DFT results

## Zr5TiN6 (C2/m), dilute Ge solute
r²SCAN results
solution energy of Ge on the Ti site: 2.56 eV
enthalpy of solution of Ge substituting for Ti at the solubility limit: 2.56 eV
Ge_Ti defect relaxation volume ΔV_rel: 5.5 Å^3